DFT results

In6P3SbAs2 (C2/m); DFT-r2SCAN; formation energy per atom -0.1 eV atom⁻¹
BaAg2P2 (I4/mmm); MS1; formation energy per atom -0.4 eV atom⁻¹
Hf2GaB6 (P6/mmm); DFT-HSE06; formation energy per atom -0.5 eV atom⁻¹
CuSnPTe (R3m); DFT-r2SCAN; formation energy per atom -0.1 eV atom⁻¹
Sc3InYN5 (R3m); DFT-PBEsol; formation energy per atom -1.5 eV atom⁻¹
Ni2AgGa (I4/mmm); DFT-PBEsol; formation energy per atom -0.1 eV atom⁻¹
GaSbNAs (Pmn21); DFT-HSE06; formation energy per atom 0.3 eV atom⁻¹
AgCuSb (F-43m); BEEF-vdW; formation energy per atom 0.1 eV atom⁻¹
Ti3As4 (I-43d); PET-OMat-S (machine-learned potential); formation energy per atom -0.6 eV atom⁻¹
Cu2Ni2AgAuIn4 (Cm); DFT-r2SCAN; formation energy per atom -0.1 eV atom⁻¹
bismuth trisulfide (Bi2S3) (C2/m); SCAN (remark: doubtful: it includes the strain energy of another functional's geometry); formation energy per atom -0.3 eV atom⁻¹; vs experimental value: Bi2S3 (Pnma): formation enthalpy = -34.2 kcal/mol (298 K)
Mg2ZnCdPt2O8 (Imm2); mBEEF; formation energy per atom -1.6 eV atom⁻¹
Mg2AuGa3 (Pmm2); rMS-RPBEl (remark: doubtful: it includes the strain energy of another functional's geometry); formation energy per atom -0.3 eV atom⁻¹
MgZr (P4/nmm); LAK (remark: doubtful: it relaxed to a cell whose proportions differ from the given one's by over 8%); formation energy per atom 0.0 eV atom⁻¹
RhPdAg4 (Pmmm); DFT-HSE06; formation energy per atom 0.1 eV atom⁻¹
KMg2Cd2As3 (R-3m); DFT-HSE06; formation energy per atom -0.6 eV atom⁻¹
CdSn3O4 (Amm2); HSE06+D3(BJ); formation energy per atom -1.2 eV atom⁻¹
CaCdAg4 (F-43m); DFT-PBEsol; formation energy per atom -0.2 eV atom⁻¹
Ca3SnPb2Te6 (C2/m); r2SCAN-L; formation energy per atom -1.1 eV atom⁻¹
Ag7In (Fm-3m); revTPSS; formation energy per atom 0.0 eV atom⁻¹
Au2InAlTe4 (I-4); r2SCAN+SOC (remark: doubtful: it includes the strain energy of another functional's geometry); formation energy per atom -0.3 eV atom⁻¹
ScZr2NbO8 (I-4); DFT-r2SCAN; formation energy per atom -3.5 eV atom⁻¹
Fe4Al3 (I4/mmm); DFT-HSE06; formation energy per atom -0.2 eV atom⁻¹
TiRh2Ga (P4/mmm); optB88-vdW (remark: doubtful: it includes the strain energy of another functional's geometry); formation energy per atom -0.7 eV atom⁻¹
Hg2Ge2P3Sb (C2); MS1 (remark: doubtful: it includes the strain energy of another functional's geometry); formation energy per atom 0.1 eV atom⁻¹
Ta2TiW5 (Pmm2); DFT-r2SCAN; formation energy per atom 0.1 eV atom⁻¹
L12 Fe3Ga; MS-B86bl; formation energy per atom -0.2 eV atom⁻¹
Rh2AgSn (Fm-3m); SCAN; formation energy per atom -0.2 eV atom⁻¹
Mg2Y2AgAu3 (I4mm); DFT-HSE06; formation energy per atom -0.6 eV atom⁻¹
NbWB2 (Pmc21); PET-OMat-S (machine-learned potential); formation energy per atom -0.6 eV atom⁻¹
MgBe3Se3Te (Pmm2); PET-OMAD-S (machine-learned potential); formation energy per atom -0.7 eV atom⁻¹
SrNiCu2 (R-3m); mBEEF; formation energy per atom -0.1 eV atom⁻¹